Calculated properties

At the OFR2 level, Cs2AlGaC4O12 (space group P-1) (remark: doubtful: it includes the strain energy of another functional's geometry) shows an energy of mixing from CsAlC2O6 and CsGaC2O6 in the R-3 structure of 0.876 meV/atom.